Calculated properties

Task: estimate the r2SCAN meta-GGA result for a Zn atom (bonded to 4 O; 2.05 Å from the defect) at an O vacancy (charge +2; the missing O was bonded to 4 Zn; nearest metals Zn at 2.0 Å, Zn at 2.1 Å, Zn at 2.3 Å, Zn at 2.5 Å and Zn at 3.3 Å) in amorphous In-Zn oxide (In:Zn = 1:5) (remark: not checked against measurements; a learned potential made the glass; includes a lasting rearrangement of the glass; without the cell's charged background, about 0.2 eV higher per unit of positive charge; with the core hole its sign may differ).
Answer: initial-state Zn 1s binding-energy shift (relative to its element's mean in the defect-free film) 0.42 eV and initial-state Zn 1s binding-energy shift (relative to the same atom without the defect) 0.16 eV

Q: What does r2SCAN meta-GGA give for a Zn atom (neighbours O at 1.88 and 1.98 Å; H at 1.53 Å; nearest metal Zn at 3.15 Å; 1.53 Å from the defect) at an O vacancy with one H 2.4 Å away (charge -1; as H on metal; the missing O was bonded to 1 Ga and 3 Zn; the metals nearest to the vacant site are Zn at 1.6 Å, Ga at 1.8 Å, Zn at 2.0 Å, Zn at 2.5 Å and Zn at 3.5 Å) in amorphous gallium zinc oxide with an atomic Ga:Zn ratio of 1:2 (remark: not checked against measurements; a learned potential made the glass; metals trap two of the electrons, and in HSE06 such forms are almost never as stable as charge +1; without the cell's charged background, about 0.2 eV higher per unit of positive charge; with the core hole its sign may differ)?
A: The initial-state Zn 1s binding-energy shift (relative to its element's mean in the defect-free film) is 0.46 eV and the initial-state Zn 1s binding-energy shift (relative to the same atom without the defect) is 0.22 eV.

Task: estimate the r2SCAN meta-GGA result for a Zn atom (with a share of the trapped electrons; neighbours O at 1.97 and 2.09 Å; nearest metal Ga at 2.42 Å; 1.5 Å from the defect) at an O vacancy with one H 3.4 Å away (charge -1; as H on metal; the missing O was bonded to 1 Ga and 3 Zn; the metals nearest to the vacant site are Zn at 1.5 Å, Ga at 1.6 Å, Zn at 2.8 Å, Zn at 3.3 Å and Zn at 3.4 Å) in amorphous In-Ga-Zn-O (In:Ga:Zn = 1:1:2) (remark: not checked against measurements; a learned potential made the glass; metals trap two of the electrons, and in HSE06 such forms are almost never as stable as charge +1; without the cell's charged background, about 0.2 eV higher per unit of positive charge; with the core hole its sign may differ).
Answer: initial-state Zn 1s binding-energy shift (relative to its element's mean in the defect-free film) 1.14 eV and initial-state Zn 1s binding-energy shift (relative to the same atom without the defect) 1.04 eV

Q: What does r2SCAN meta-GGA give for a Zn atom (neighbours O at 1.94, 1.95, 2.05 and 2.39 Å; H at 1.67 Å; nearest metal Zn at 2.93 Å; 1.67 Å from the defect) at interstitial H (charge -1; as H on metal; nearest metals Zn at 1.7 Å, Ga at 2.0 Å, In at 2.2 Å, In at 2.3 Å and Zn at 2.9 Å) in amorphous In-Ga-Zn-O (In:Ga:Zn = 2:3:1) (remark: not checked against measurements; a learned potential made the glass; usually not the lowest form at this charge; without the cell's charged background, about 0.2 eV higher per unit of positive charge; with the core hole its sign may differ)?
A: The initial-state Zn 1s binding-energy shift (relative to its element's mean in the defect-free film) is 0.02 eV and the initial-state Zn 1s binding-energy shift (relative to the same atom without the defect) is 0.00 eV.

Q: What does r2SCAN meta-GGA give for a Zn atom (bonded to 4 O; 3.97 Å from the defect) at interstitial H (charge -1; as H on metal; nearest metals Zn at 1.7 Å, Zn at 1.9 Å, In at 2.3 Å, Ga at 2.4 Å and Zn at 3.1 Å) in amorphous In-Ga-Zn oxide (In:Ga:Zn = 5:1:3) (remark: not checked against measurements; a learned potential made the glass; usually not the lowest form at this charge; without the cell's charged background, about 0.2 eV higher per unit of positive charge; with the core hole its sign may differ)?
A: The initial-state Zn 1s binding-energy shift (relative to its element's mean in the defect-free film) is -0.41 eV and the initial-state Zn 1s binding-energy shift (relative to the same atom without the defect) is -0.16 eV.

Q: What does r2SCAN meta-GGA give for a Zn atom (bonded to 5 O; 3.40 Å from the defect) at an O vacancy (charge 0; the missing O was bonded to 1 In and 2 Zn; nearest metals Zn at 1.2 Å, In at 1.8 Å, Zn at 2.5 Å, Zn at 3.3 Å and Zn at 3.3 Å) in amorphous In-Ga-Zn oxide (In:Ga:Zn = 2:1:3) (remark: not checked against measurements; a learned potential made the glass; with the core hole its sign may differ)?
A: The initial-state Zn 1s binding-energy shift (relative to its element's mean in the defect-free film) is -0.07 eV and the initial-state Zn 1s binding-energy shift (relative to the same atom without the defect) is 0.19 eV.

Task: estimate the r2SCAN meta-GGA result for a Zn atom (bonded to 4 O; 3.46 Å from the defect) at an O vacancy (charge 0; the missing O was bonded to 4 Zn; nearest metals Zn at 1.3 Å, Zn at 1.7 Å, Zn at 1.8 Å, Zn at 2.9 Å and Zn at 3.5 Å) in amorphous gallium zinc oxide with an atomic Ga:Zn ratio of 1:5 (remark: not checked against measurements; a learned potential made the glass; with the core hole its sign may differ).
Answer: initial-state Zn 1s binding-energy shift (relative to its element's mean in the defect-free film) -0.50 eV and initial-state Zn 1s binding-energy shift (relative to the same atom without the defect) -0.14 eV

Task: estimate the r2SCAN meta-GGA result for a Zn atom (with a share of the trapped electrons; neighbours O at 1.94 and 1.98 Å; nearest metal Ga at 2.43 Å; 1.22 Å from the defect) at an O vacancy with one H 3.9 Å away (charge -1; as H on metal; the missing O was bonded to 2 Ga and 1 Zn; the metals nearest to the vacant site are Zn at 1.2 Å, Ga at 1.8 Å, Ga at 2.2 Å, Zn at 3.1 Å and Zn at 3.6 Å) in amorphous In-Ga-Zn-O (In:Ga:Zn = 1:3:2) (remark: not checked against measurements; a learned potential made the glass; metals trap two of the electrons, and in HSE06 such forms are almost never as stable as charge +1; includes a lasting rearrangement of the glass; without the cell's charged background, about 0.2 eV higher per unit of positive charge; with the core hole its sign may differ).
Answer: initial-state Zn 1s binding-energy shift (relative to its element's mean in the defect-free film) 0.94 eV and initial-state Zn 1s binding-energy shift (relative to the same atom without the defect) 1.02 eV